DFT results

Ba2ZnF6 [I4/mmm] was studied in DFT-HSE06, where its optical permittivity ε_opt equals 2.40, its frequency of the lowest-lying optic mode at the zone centre equals 53 cm⁻¹ and its maximum zone-center phonon frequency with LO-TO splitting equals 490 cm⁻¹.
Li4NCl [R-3m] was studied in r2SCAN, of the electrons alone, where its refraction index equals 1.918 and its optical birefringence equals 0.010.
Li2TbO2 [I4/mmm] was studied in DFT-r2SCAN, where its ΔE_f equals -2.16 eV per atom.
Lu2In4O9 [P-3c1] was studied in DFT-r2SCAN, where its ΔE_f equals -2.48 eV per atom.
SrRhN [P42/mmc] was studied in r2SCAN+rVV10, where its mean atomic volume equals 18.2 Å3/atom.
Within DFT-r2SCAN, La9Pt7 [R-3] is found to have a mass per unit volume of 9.96 g/cm^3, a decomposition energy (negative if stable) of 30 meV atom⁻¹, a cohesion energy of 5.81 eV per atom and a D(E_F) of 0.81 per eV per atom.
ScOI [Pmmn] was studied in rev-vdW-DF2, where its net magnetization equals 0.00 μB per atom.
SrCa7Pd2 [C2/m] was studied in DFT-r2SCAN, where its mass per unit volume equals 2.74 g/cm^3, its decomposition energy (negative if stable) equals 31 meV atom⁻¹, its cohesion energy equals 2.77 eV per atom and its D(E_F) equals 0.60 per eV per atom.
Within Boltzmann equation in PET-OMat, on a structure that the potential relaxed and DFT didn't, Ti3Fe4Os2Si3 [I-4m2] (temperature: 300) is found to have a wave-like tunneling fraction of κ_L at 300 K from the Boltzmann transport equation with a machine learning potential of 2 %, a relative weight of the four-phonon channel in the scattering of phonons that carry heat, from MLIP-based Boltzmann transport at 300 K of 3 % and a phonon mean free path at 50% cumulative lattice thermal conductivity at 300 K (BTE, machine-learning potential) of 36.2 nm.
Within DFT-r2SCAN, AgBSe2 [I-42d] is found to have an optical permittivity ε_opt of 8.11.
ScGa3O6 [Pna21] was studied in DFT-r2SCAN, where its mass per unit volume equals 5.40 g/cm^3 and its cohesion energy equals 5.44 eV per atom.
Within DFT-r2SCAN, RbScMo2O8 [P-3m1] is found to have a mass per unit volume of 3.38 g/cm^3 and a cohesion energy of 5.81 eV per atom.
Within r2SCAN+rVV10, Y4CdTe3 [Pm-3m] is found to have a flat-surface absorptance averaged over the solar spectrum of 53 %, a LSPR quality factor −ε′/ε″ (λ = 633 nm) of 0.02, an optical reflectance for 633 nm light of 33 %, a T_vis (daylight, 10 nm thick film) of 58 % and a difference in reflectivity between polarization directions at a wavelength of 633 nm of 0 points.
Na4Al3Si3O12Cl [P63] was studied in DFT-r2SCAN, where its static dielectric constant κ equals 4.5. In experiments on Na4Al3Si3O12Cl (sodalite, P-43n), the static permittivity is 6.8.
Within DFT-r2SCAN, CaNbO3(OH) [Pca21] is found to have a mean atomic volume of 11.3 Å3/atom.
Within DD-r2SCANH with spin-orbit coupling, SrMgAsH [P3m1] is found to have a computed electronic band gap of 2.77 eV.